Simulation summary

crystal & symmetry & functional & result \\
\hline
Rb$_2$BeH$_4$ & Pnma, #62 & r2SCAN & shortest Be–H bond length 1.46 angstrom; shortest Rb–H bond length 2.86 angstrom \\
HfCrB$_4$ & Pbam, #55 & r2SCAN & B–B nearest-neighbor distance 1.70 angstrom; shortest Cr–B bond length 2.19 angstrom; shortest Hf–B bond length 2.49 angstrom \\